We ran HSE06 on interstitial Ta in alpha-Al2O3 in R-3c (charge +1, spin 1, about S6 symmetry, nucleus: Al with 6 O at 1.82 to 2.01 Å, 2.87 Å from the atom with the most spin, mean of 6 alike) (remark: the isotropic part lacks core polarization) and found that its smallest-magnitude principal value of the ²⁷Al hyperfine tensor is 1.40 MHz, its principal ²⁷Al hyperfine coupling of second-largest magnitude is 1.54 MHz and its ²⁷Al principal hyperfine constant Aii (largest in magnitude) is 3.42 MHz.

When a defect pair of substitutional B on the Al site and a N interstitial (B_Al–Nᵢ) in 2H-AlN (charge +2, spin 1/2, about Cs symmetry, nucleus: Al with 4 N at 1.85 to 1.90 Å, 2.6 Å from the atom with the most spin) is calculated with HSE06 (remark: the isotropic part lacks core polarization), the smallest-magnitude principal value of the ²⁷Al hyperfine tensor is -2.06 MHz, the principal ²⁷Al hyperfine coupling of second-largest magnitude is -3.89 MHz and the ²⁷Al principal hyperfine constant Aii (largest in magnitude) is -3.91 MHz.